Calculated properties

According to SCAN+rVV10, AuInAg₆ in P4/mmm has a DOS near EF (about ±0.4 eV) of 0.278 states/eV per atom. At the r2SCAN meta-GGA level, Ti8CuNi2Pt in I4/mmm shows a DOS near EF (about ±0.4 eV) of 0.769 states/eV per atom, a polycrystalline shear modulus in the Voigt-Reuss-Hill approximation of 60.61 GPa, an E_Hill of 160.5 GPa, a mixing energy relative to Ti₄NiPt and Ti₄CuNi in the P4/mmm structure of -7.668 meV per atom, a ν (Hill average) of 0.324 and a longitudinal wave speed cL in a polycrystal of 5.773 km/s. At the r2SCAN meta-GGA level, a neutral Sc vacancy in Sc2IrAl in Fm-3m (32-atom cell) shows a DOS near EF (about ±0.4 eV) of 0.505 states/eV per atom. According to HSE12s, the B_Ni defect in NiPt₂Co₃Fe₂ in C2 (1-in-4 replacement) (remark: doubtful: the cells may be in different spin or electronic states, so their differences needn't come from the stated change) has a DOS near EF (about ±0.4 eV) of 0.268 states/eV per atom, a near-EF spin polarization of -20.30 %, a cell spin magnetic moment of 57.05 Bohr magnetons and a largest on-site spin moment of 3.564 Bohr magnetons. According to LDA (VWN), V₂Te in P4/nmm has a DOS near EF (about ±0.4 eV) of 0.845 states/eV per atom. According to optB88-vdW, the neutral V_Si defect in CoWZrSi₂ in I4̄m2 (25-atom simulation cell) has a DOS near EF (about ±0.4 eV) of 0.889 states/eV per atom, a cell spin magnetic moment of 0.016 Bohr magnetons and a largest on-site spin moment of 0.003 Bohr magnetons. At the r2SCAN+SOC level, the neutral V_W defect (site 3 of 3) in W₇Ta in R3̄m (32-atom simulation cell) shows a DOS near EF (about ±0.4 eV) of 0.418 states/eV per atom. According to HSE06 hybrid DFT, the Ga_In defect (site 1 of 2) in InBP₂ in P3m1 (1-in-8 replacement) has a DOS near EF (about ±0.4 eV) of 0.043 states/eV per atom.